1. O adatom on freestanding monolayer 1T-SnSe2: HSE most stable charge with Fermi level in mid gap 0.00 e, highest stable charge 2 e, lowest stable charge 0.00 e
2. CH-on-Se defect in unsupported monolayer InSe: HSE most stable charge with Fermi level in mid gap -1 e, highest stable charge 1 e, lowest stable charge -1 e
3. Fe-for-W substitution in a freestanding 2H-phase WSe2 monolayer: rev-vdW-DF2 most stable charge with Fermi level in mid gap 0.00 e
4. interstitial W inside the layer in free-standing monolayer WS2 (2H) under 2% biaxial compression: dielectric-dependent range-separated hybrid r2SCAN most stable charge with Fermi level in mid gap 0.00 e, highest stable charge 1 e, lowest stable charge -1 e
5. single Te vacancy in a freestanding 2H-WTe2 monolayer: dielectric-dependent range-separated hybrid r2SCAN most stable charge with Fermi level in mid gap 0.00 e, highest stable charge 0.00 e, lowest stable charge -1 e
6. Pt-for-Mo substitution in a freestanding 2H-phase MoSe2 monolayer: r2SCAN+rVV10 most stable charge with Fermi level in mid gap 0.00 e
7. N-for-S substitution in a suspended 2H Janus WSSe monolayer: HSE most stable charge with Fermi level in mid gap -1 e, highest stable charge 0.00 e, lowest stable charge -1 e
8. substitutional P on the S site in freestanding GaS monolayer: r2SCAN+rVV10 most stable charge with Fermi level in mid gap -1 e
9. monolayer puckered SnS (free-standing) containing In_Sn: r2SCAN+rVV10 most stable charge with Fermi level in mid gap -1 e
10. Ti substituting for Zr in free-standing monolayer 1T-ZrS2: r2SCAN+rVV10 most stable charge with Fermi level in mid gap 0.00 e
11. O2_S in free-standing monolayer 1T-HfS2: rev-vdW-DF2 most stable charge with Fermi level in mid gap 0.00 e
12. one Cl adatom on unsupported pentagonal single-layer PdS2: rev-vdW-DF2 most stable charge with Fermi level in mid gap 0.00 e